## Sr2PbO4 [Pbam]
r2SCAN shifted to the HSE06 gap results
n(0): 2.04
ε∞: 4.16
real part of the complex refractive index at 589 nm: 2.13
birefringence Δn at long wavelengths: 0.043
optical anisotropy Δn (589 nm): 0.051
Abbe number Vd: 13

## LaTmS3 [P21/m]
r2SCAN shifted to the HSE06 gap results
n(0): 2.56
ε∞: 6.54
real part of the complex refractive index at 589 nm: 2.75
birefringence Δn at long wavelengths: 0.016
optical anisotropy Δn (589 nm): 0.026
absorption threshold for vertical transitions at α = 1 μm⁻¹: 2.41 eV

## Ca2Ti2O5Se2 [C2/m]
r2SCAN shifted to the HSE06 gap results
n(0): 2.26
ε∞: 5.11
real part of the complex refractive index at 589 nm: 2.41
birefringence Δn at long wavelengths: 0.209
optical anisotropy Δn (589 nm): 0.253
absorption threshold for vertical transitions at α = 1 μm⁻¹: 2.30 eV

## Cs2TcOF5 [I4mm]
r2SCAN shifted to the HSE06 gap results
n(0): 1.59
ε∞: 2.53
real part of the complex refractive index at 589 nm: 1.65
birefringence Δn at long wavelengths: 0.135
optical anisotropy Δn (589 nm): 0.077
absorption threshold for vertical transitions at α = 1 μm⁻¹: 2.17 eV

## C₁₀H₁₀BaO₈S₂ [C2/c]
r2SCAN+rVV10 shifted to the HSE06 gap results
n(0): 1.80
ε∞: 3.23
real part of the complex refractive index at 589 nm: 1.86
birefringence Δn at long wavelengths: 0.131
optical anisotropy Δn (589 nm): 0.162
Abbe number Vd: 17

## ordered BaTe₀.₅Se₀.₅ [Pmmn]
r2SCAN+rVV10 shifted to the HSE06 gap results
n(0): 2.27
ε∞: 5.16
real part of the complex refractive index at 589 nm: 2.45
birefringence Δn at long wavelengths: 0.002
optical anisotropy Δn (589 nm): 0.006
absorption threshold for vertical transitions at α = 1 μm⁻¹: 2.70 eV

## Mn2Br3F [C2/m]
r2SCAN+U+rVV10 shifted to the HSE06 gap results
n(0): 1.80
ε∞: 3.25
real part of the complex refractive index at 589 nm: 1.84
birefringence Δn at long wavelengths: 0.019
optical anisotropy Δn (589 nm): 0.021
Abbe number Vd: 32

## At₂GeY₂ [R3̄m]
r2SCAN shifted to the HSE06 gap + spin-orbit coupling results
n(0): 3.35
ε∞: 11.2
real part of the complex refractive index at 589 nm: 2.58
birefringence Δn at long wavelengths: 0.607
optical anisotropy Δn (589 nm): 1.382
absorption threshold for vertical transitions at α = 1 μm⁻¹: 1.00 eV

## FrI₂K [R3̄m]
r2SCAN+rVV10 shifted to the HSE06 gap results
n(0): 1.73
ε∞: 3.00
real part of the complex refractive index at 589 nm: 1.77
birefringence Δn at long wavelengths: 0.011
optical anisotropy Δn (589 nm): 0.013
Abbe number Vd: 27

## BrH₂Nd [R3̄m]
r2SCAN+rVV10 shifted to the HSE06 gap results
n(0): 2.25
ε∞: 5.05
real part of the complex refractive index at 589 nm: 2.41
birefringence Δn at long wavelengths: 0.162
optical anisotropy Δn (589 nm): 0.267
absorption threshold for vertical transitions at α = 1 μm⁻¹: 2.71 eV

## AcK₂PuTe₄ [P2/m]
r2SCAN+rVV10 shifted to the HSE06 gap results
n(0): 2.30
ε∞: 5.30
real part of the complex refractive index at 589 nm: 2.48
birefringence Δn at long wavelengths: 0.163
optical anisotropy Δn (589 nm): 0.246
absorption threshold for vertical transitions at α = 1 μm⁻¹: 2.39 eV

## KO₁₂P₄Sm [C2/c]
r2SCAN shifted to the HSE06 gap results
n(0): 1.60
ε∞: 2.57
real part of the complex refractive index at 589 nm: 1.62
birefringence Δn at long wavelengths: 0.028
optical anisotropy Δn (589 nm): 0.029
Abbe number Vd: 79

## Br₆Tl₂U [P1̄]
r2SCAN+rVV10 shifted to the HSE06 gap results
n(0): 1.95
ε∞: 3.81
real part of the complex refractive index at 589 nm: 2.00
birefringence Δn at long wavelengths: 0.030
optical anisotropy Δn (589 nm): 0.034
Abbe number Vd: 27

## AcBr₆CsIn₂ [R3]
r2SCAN+rVV10 shifted to the HSE06 gap results
n(0): 1.95
ε∞: 3.81
real part of the complex refractive index at 589 nm: 2.04
birefringence Δn at long wavelengths: 0.022
optical anisotropy Δn (589 nm): 0.024
Abbe number Vd: 15

## SrZr2F10 [C2/c]
r2SCAN shifted to the HSE06 gap results
n(0): 1.50
ε∞: 2.26
real part of the complex refractive index at 589 nm: 1.51
birefringence Δn at long wavelengths: 0.018
optical anisotropy Δn (589 nm): 0.019
Abbe number Vd: 81

## AcHO₅Pu [C2/c]
r2SCAN shifted to the HSE06 gap results
n(0): 2.08
ε∞: 4.31
real part of the complex refractive index at 589 nm: 2.16
birefringence Δn at long wavelengths: 0.152
optical anisotropy Δn (589 nm): 0.179
absorption threshold for vertical transitions at α = 1 μm⁻¹: 2.76 eV

## CsTaI6 [C2/c]
r2SCAN+rVV10 shifted to the HSE06 gap results
n(0): 2.57
ε∞: 6.62
real part of the complex refractive index at 589 nm: 3.60
birefringence Δn at long wavelengths: 0.125
optical anisotropy Δn (589 nm): 0.142
absorption threshold for vertical transitions at α = 1 μm⁻¹: 1.73 eV

## CsGdMo₂O₈ [P2/c]
r2SCAN shifted to the HSE06 gap results
n(0): 1.97
ε∞: 3.87
real part of the complex refractive index at 589 nm: 2.01
birefringence Δn at long wavelengths: 0.027
optical anisotropy Δn (589 nm): 0.029
Abbe number Vd: 30

## GaO₇SbY₂ [Imma]
r2SCAN shifted to the HSE06 gap results
n(0): 1.95
ε∞: 3.79
real part of the complex refractive index at 589 nm: 1.98
birefringence Δn at long wavelengths: 0.028
optical anisotropy Δn (589 nm): 0.030
Abbe number Vd: 43

## MoO₆Sr₂Ti [C2/m]
r2SCAN+U shifted to the HSE06 gap results
n(0): 2.46
ε∞: 6.03
real part of the complex refractive index at 589 nm: 2.71
birefringence Δn at long wavelengths: 0.046
optical anisotropy Δn (589 nm): 0.276
absorption threshold for vertical transitions at α = 1 μm⁻¹: 1.05 eV

## C₉H₇AgN₂ [P2₁]
r2SCAN+rVV10 shifted to the HSE06 gap results
n(0): 1.89
ε∞: 3.58
real part of the complex refractive index at 589 nm: 1.97
birefringence Δn at long wavelengths: 0.392
optical anisotropy Δn (589 nm): 0.476
Abbe number Vd: 15

## Na6Sr3P4S16 [R3m]
r2SCAN shifted to the HSE06 gap results
n(0): 2.08
ε∞: 4.34
real part of the complex refractive index at 589 nm: 2.15
birefringence Δn at long wavelengths: 0.013
optical anisotropy Δn (589 nm): 0.014
Abbe number Vd: 22

## C₆H₄AgN₅ [P1̄]
r2SCAN+rVV10 shifted to the HSE06 gap results
n(0): 1.89
ε∞: 3.59
real part of the complex refractive index at 589 nm: 1.95
birefringence Δn at long wavelengths: 0.497
optical anisotropy Δn (589 nm): 0.556
Abbe number Vd: 21

## CdCs₄Ge₂O₇ [P1̄]
r2SCAN shifted to the HSE06 gap results
n(0): 1.69
ε∞: 2.86
real part of the complex refractive index at 589 nm: 1.72
birefringence Δn at long wavelengths: 0.049
optical anisotropy Δn (589 nm): 0.054
Abbe number Vd: 36

## LiNaS [P4/nmm]
r2SCAN shifted to the HSE06 gap results
n(0): 1.94
ε∞: 3.75
real part of the complex refractive index at 589 nm: 2.00
birefringence Δn at long wavelengths: 0.018
optical anisotropy Δn (589 nm): 0.021
Abbe number Vd: 22

## Na₂Te₃Th [C2/m]
r2SCAN+rVV10 shifted to the HSE06 gap results
n(0): 2.58
ε∞: 6.68
real part of the complex refractive index at 589 nm: 2.92
birefringence Δn at long wavelengths: 0.119
optical anisotropy Δn (589 nm): 0.195
absorption threshold for vertical transitions at α = 1 μm⁻¹: 2.68 eV

## Cl₂F₃Rb₅ [C2/m]
r2SCAN+rVV10 shifted to the HSE06 gap results
n(0): 1.50
ε∞: 2.24
real part of the complex refractive index at 589 nm: 1.51
birefringence Δn at long wavelengths: 0.002
optical anisotropy Δn (589 nm): 0.002
Abbe number Vd: 63

## CsCu₂I₃ [Cmcm]
r2SCAN+rVV10 shifted to the HSE06 gap results
n(0): 2.07
ε∞: 4.26
real part of the complex refractive index at 589 nm: 2.14
birefringence Δn at long wavelengths: 0.031
optical anisotropy Δn (589 nm): 0.032
Abbe number Vd: 20

## CuSe₃ThTl [Cmcm]
r2SCAN+rVV10 shifted to the HSE06 gap results
n(0): 2.79
ε∞: 7.77
real part of the complex refractive index at 589 nm: 3.09
birefringence Δn at long wavelengths: 0.165
optical anisotropy Δn (589 nm): 0.222
absorption threshold for vertical transitions at α = 1 μm⁻¹: 2.58 eV

## La₂Rb₂Se₆U [C2/m]
r2SCAN+rVV10 shifted to the HSE06 gap results
n(0): 2.10
ε∞: 4.42
real part of the complex refractive index at 589 nm: 2.19
birefringence Δn at long wavelengths: 0.159
optical anisotropy Δn (589 nm): 0.195
absorption threshold for vertical transitions at α = 1 μm⁻¹: 3.52 eV

## C₅H₉N₅S [P2₁/c]
r2SCAN+rVV10 shifted to the HSE06 gap results
n(0): 1.84
ε∞: 3.39
real part of the complex refractive index at 589 nm: 1.89
birefringence Δn at long wavelengths: 0.214
optical anisotropy Δn (589 nm): 0.243
Abbe number Vd: 24

## LaN₃W [Ama2]
r2SCAN shifted to the HSE06 gap results
n(0): 2.58
ε∞: 6.64
real part of the complex refractive index at 589 nm: 2.77
birefringence Δn at long wavelengths: 0.107
optical anisotropy Δn (589 nm): 0.220
absorption threshold for vertical transitions at α = 1 μm⁻¹: 2.45 eV